DFT results

## ordered Sn₁.₅Si₁.₅Pb (No. 38)
DFT-LDA results
lowest optical phonon at the zone centre (negative if imaginary): 27.39 cm⁻¹

## Au2 Ga2 Se3 Te1 (No. 160)
rVV10 results
energy of formation: -0.07 eV/atom